Computed values

an O vacancy near the interface of amorphous Al2O3 on monolayer WSe2, 4.8 Å into the amorphous Al2O3 from interface 1, at a site bonded to 3 Al / r²SCAN+rVV10 (remark: one site in one model; includes a wider rearrangement of the stack; a lower structure may be missing; the same calculation in HSE06 missed its lab check) / CTL (+2/0) referenced to the VBM of single-layer WSe2 0.88 eV